* CePdAl [P-62m]: r2SCAN meta-GGA mean atomic volume 21.1 Å³ per atom
* intermetallic CoSn8 [#189]: r2SCAN meta-GGA mean atomic volume 25.2 Å³ per atom